According to LC-ωPBE-D3(BJ)/SMD//B3LYP-D4, Si–O bond cleavage in Si(OH)F2-OSiH3 (SiO2 cluster model) by HF2⁻ and NH4⁺ in aqueous solution (1 M pre-complexed etchant, +3 explicit H2O, associative route) (remark: this method missed its lab check; in ωB97M-V/SMD it lies below a neighboring minimum, so is no barrier from that side) has a Gibbs free energy change at 25 °C from the separated reactants to the third transition state (2 H transfers) of 9.1 kJ/mol and a ΔG(TS4) vs. separated reactants (H transfer, 25 °C) of 9.1 kJ/mol.
At the ωB97M-V/C-PCM//B3LYP-D4 level, the aqueous cleavage of the Si-N bond of Si(OSi(OH)3)(OH)2-NHSiH3 (a cluster model of nitride with silica on it) by OH⁻ (explicit solvation by 3 further H2O, 1 mol dm⁻³ etchant, by an associative mechanism) (remark: this method missed its lab check; in ωB97M-V/SMD it lies below a neighboring minimum, so is no barrier from that side) shows a G(TS3, Si-N breaking) − ΣG(isolated reactants) at 25 °C of -1.5 kJ/mol.
According to ωB97M-V/C-PCM//B3LYP-D4, Si–N bond cleavage in Si(CH3)(OH)2-NHSiH3 (a cluster model of SiCN) by F⁻ in aqueous solution (explicit solvation by 3 further H2O, 1 mol dm⁻³ etchant, by an associative mechanism) (remark: this method missed its lab check; in ωB97M-V/SMD it lies below a neighboring minimum, so is no barrier from that side) has a relative Gibbs energy of TS3 (Si-N scission and H transfer, 25 °C, separated reactants = 0) of 61.9 kJ/mol.
At the ωB97M-V/C-PCM//B3LYP-D4 level, the aqueous cleavage of the Si-O bond of Si(OH)3-OSiH3 (a cluster model of SiO2) by HF (1 further explicit water, etchant at 1 mol/L, associative path) (remark: this method missed its lab check; in ωB97M-V/SMD it lies below a neighboring minimum, so is no barrier from that side) shows a G(TS3, Si-O breaking) − ΣG(isolated reactants) at 25 °C of 36.6 kJ/mol.
According to PBE0-D3(BJ)/SMD//B3LYP-D4, the aqueous cleavage of the B-N bond of B(OH)2-NHBH2 (a cluster model of boron nitride) by water (helped by H3PO4) (explicit solvation by 3 further H2O, 1 mol dm⁻³ etchant, by an associative mechanism) (remark: this method missed its lab check; in ωB97M-V/SMD it lies below a neighboring minimum, so is no barrier from that side) has a G(TS3, B-N breaking) − ΣG(isolated reactants) at 25 °C of 54.2 kJ/mol.
According to r2SCAN-D4/SMD//B3LYP-D4, OH⁻-mediated Si–N bond breaking in the Si(OH)3-NH2 cluster model of silicon nitride in water (1 further explicit water, etchant at 1 mol/L, associative path) (remark: this method missed its lab check; in ωB97M-V/SMD it lies below a neighboring minimum, so is no barrier from that side; with so few waters the separated reactants lie too high, so the etchant seems too reactive) has a relative Gibbs energy of the third transition state (hydrogen transfer, 25 °C, separated reactants = 0) of -19.7 kJ/mol and a G(TS4) − G(separated reactants) for Si-N cleavage at 25 °C of -12.8 kJ/mol.
At the LC-ωPBE-D3(BJ)/SMD//B3LYP-D4 level, the silicon nitride wet-etch step in which H2O cleaves the Si-N bond of the model cluster Si(NH2)3-NHSiH3 in aqueous solution (3 additional explicit water molecules, pure water, associative mechanism) (remark: this method missed its lab check; in ωB97M-V/SMD it lies below a neighboring minimum, so is no barrier from that side) shows a relative Gibbs energy of the third transition state (hydrogen transfer, 25 °C, separated reactants = 0) of 23.9 kJ/mol.
According to DLPNO-CCSD(T)/CBS//B3LYP-D4 plus ωB97M-V/SMD solvation, Si-H bond breaking by aqueous OH⁻ etchant on silicon (SiH(SiH3)2-H cluster model) (explicit solvation by 3 further H2O, 1 mol dm⁻³ etchant, by an associative mechanism) (remark: this method missed its lab check; in ωB97M-V/SMD it lies below a neighboring minimum, so is no barrier from that side) has a relative Gibbs energy of the third transition state (hydrogen transfer, 25 °C, separated reactants = 0) of 62.4 kJ/mol.
According to ωB97M-V/C-PCM//B3LYP-D4, the aqueous cleavage of the Si-C bond of Si(OH)3-CH2SiH3 (a cluster model of SiC or SiCO) by HF (3 further explicit waters, etchant at 1 mol/L, dissociative path) (remark: this method missed its lab check; no saddle was found, so a constrained structure stands in for it) has a ΔG(separated reactants → TS3, 25 °C) for Si–F formation coupled with 3 H transfers of 144.7 kJ/mol.
According to LC-ωPBE-D3(BJ)/SMD//B3LYP-D4, the aqueous cleavage of the Si-O bond of SiF3-OSi(OH)3 (a cluster model of SiO2) by HF2⁻ with NH4⁺ (3 further explicit waters, etchant at 1 mol/L, its parts already together, associative path) (remark: this method missed its lab check; in ωB97M-V/SMD it lies below a neighboring minimum, so is no barrier from that side) has a relative Gibbs energy of the third transition state (hydrogen transfer, 25 °C, separated reactants = 0) of -27.3 kJ/mol.
At the DLPNO-CCSD(T)/CBS//B3LYP-D4 plus ωB97M-V/SMD solvation level, the aqueous cleavage of the Si-Si bond of SiH(OH)-SiH2 in the ring SiH(OH)(SiH2)3 (a cluster model of amorphous silicon) by HF (explicit solvation by 3 further H2O, 1 mol dm⁻³ etchant, by an associative mechanism) (remark: this method missed its lab check; in ωB97M-V/SMD it lies below a neighboring minimum, so is no barrier from that side) shows a relative Gibbs energy of the third transition state (hydrogen transfer, 25 °C, separated reactants = 0) of 21.4 kJ/mol.
According to ωB97M-V/C-PCM//B3LYP-D4, Si-N hydrolysis in Si(NHSiH3)3-NH2 (SiN cluster model, aqueous, ethylenediamine-assisted) (explicit solvation by 3 further H2O, 1 mol dm⁻³ etchant, by an associative mechanism) (remark: this method missed its lab check; in ωB97M-V/SMD it lies below a neighboring minimum, so is no barrier from that side) has a G(TS3, Si-N breaking) − ΣG(isolated reactants) at 25 °C of 21.0 kJ/mol.
According to ωB97M-V/SMD//B3LYP-D4, aqueous-phase Si–N bond cleavage by H2O, aided by F⁻, in the SiN_x model cluster Si(NH2)3-NHSiH3 (explicit solvation by 3 further H2O, 1 mol dm⁻³ etchant, by an associative mechanism) (remark: this method missed its lab check; in ωB97M-V/SMD it lies below a neighboring minimum, so is no barrier from that side) has a relative Gibbs energy of the third transition state (hydrogen transfer, 25 °C, separated reactants = 0) of 48.6 kJ/mol and a G(TS4) − G(separated reactants) for Si-N cleavage at 25 °C of 44.2 kJ/mol.
According to LC-ωPBE-D3(BJ)/SMD//B3LYP-D4, the splitting of the Si–N linkage of Si(NH2)2F-NHSiH3 (a molecular model of silicon nitride) by a pair of HF molecules in aqueous media (1 M pre-complexed etchant, +3 explicit H2O, associative route) (remark: this method missed its lab check; in ωB97M-V/SMD it lies below a neighboring minimum, so is no barrier from that side) has a Gibbs free energy of TS3 (Si-F bond formation) relative to the separated reactants at 25 °C of -55.3 kJ/mol.
At the PBE0-D3(BJ)/SMD//B3LYP-D4 level, the aqueous cleavage of the Si-O bond of SiF2-O in the ring SiF2O(SiH2O)4 (a cluster model of SiO2) by HF2⁻ (explicit solvation by 3 further H2O, 1 mol dm⁻³ etchant, by an associative mechanism) (remark: this method missed its lab check; in ωB97M-V/SMD it lies below a neighboring minimum, so is no barrier from that side) shows a relative Gibbs energy of the third transition state (hydrogen transfer, 25 °C, separated reactants = 0) of -0.8 kJ/mol.
At the ωB97M-V/SMD//B3LYP-D4 level, the aqueous cleavage of the Si-O bond of Si(OH)3-OSi(OH)3 (a cluster model of SiO2) by water (helped by acetic acid) (explicit solvation by 3 further H2O, 1 mol dm⁻³ etchant, by an associative mechanism) (remark: this method missed its lab check; in ωB97M-V/SMD it lies below a neighboring minimum, so is no barrier from that side) shows a G(TS3, Si-O breaking) − ΣG(isolated reactants) at 25 °C of 67.0 kJ/mol.